First-principles data

Formula, Space group, Method, Remark, Volume [Å³/atom]
cubic Sr3SnS, No. 221, vdW-DF2, -, 38.1
tetragonal CoPt4Fe3, No. 139, PBEsol, "not the ground state; doubtful: the cells may be in different spin or electronic states, so their differences needn't come from the stated change", 13.3